DFT results

crystal; space group; theory; formation energy from the elements [eV per atom]
Al4GeS7; Pmn21; r²SCAN; -1.0
HfYLa2P4; P2/m; r²SCAN; -1.7
Fr2SeF6; P-3m1; r²SCAN; -2.4
Au4Ga2Bi3; C2/m; r²SCAN; 0.0
Sr3Co2WO9; C2/m; r2SCAN+U; -2.4
RuCo; Pmma; r²SCAN; 0.2
MgSrBaSi2O7; P21; r²SCAN; -3.2
Mo2AlNaO8; C2/c; r²SCAN; -2.4
Ga3Rb2CsF12; R-3m; r²SCAN; -3.0
Zn2AuMg4Ba; R-3m; r²SCAN; -0.2
AuMgTlSe2; P2/c; r2SCAN+rVV10; -0.7
C12H10N4O2; P21/c; r2SCAN+rVV10; -0.2
Ag5Ni2Y4; P2/m; r²SCAN; -0.3
Mg4Rh; Pbam; r²SCAN; -0.2
Pt4Rh3V2; C2/m; r²SCAN; -0.4
Sc2CuAu3; P4mm; r²SCAN; -0.7